- H interstitial near the amorphous Al2O3/amorphous Si3N4 interface, 3.8 Å inside a-Si3N4 from interface 2, coordinated by 1 N (q = +1) or 1 Si (q = -1): r²SCAN (remark: one site in one model; a metastable level in HSE06; its rebonding leaves an atom further out short of a bond; the H stays a proton, with its electrons on the stack's own atoms; not converged with the cell's size; its depth differs with its charge; the same calculation in HSE06 missed its lab check) transition level above valence band of amorphous Si3N4 (0/-1) 0.15 eV
- an O vacancy with added F near the interface of SiO2 on Si0.75Ge0.25(001) strained to Si, 5.6 Å into the amorphous SiO2 from interface 1: HSE06 (remark: one site in one model; not checked against measurements) passivation reaction energy (negative if exothermic) exchanging atoms with F2 molecules (Fermi level at mid-gap of Si0.75Ge0.25) -3.83 eV, passivation reaction energy (negative if exothermic) from HF, releasing 1/2 H2 (Fermi level at mid-gap of Si0.75Ge0.25) -0.93 eV
- surface reaction Si3H8* → SiH3SiH2SiH2* + H* on silicon-terminated NiSi2(111) precovered with 5.2 CH2CHCH2/nm², in-plane cell area 1.15 nm²: RPBE//rev-vdW-DF2 (remark: the surface itself rearranges; the layer has a lower arrangement that the search missed; the search may have missed a lower arrangement of the layer; the barrier may be too low, as DFT didn't follow the whole path; the reactant is unbound in this method, so this means little) activation barrier from the adsorbed reactant 3.14 eV
- baddeleyite (zirconium oxide), Cl at the O position paired with Sc at the Zr position, charge +1, spin 1/2, on the O site with 3 Zr at a mean 2.09 Å, about C1 symmetry, nucleus: O with 2 Zr at 2.18 to 2.26 Å, 1 Sc at 2.30 Å and 1 Cl at 2.40 Å, with the most spin: HSE06 (remark: this charge is never the stable one) net p spin on the atom (in its PAW sphere) 0.651 electrons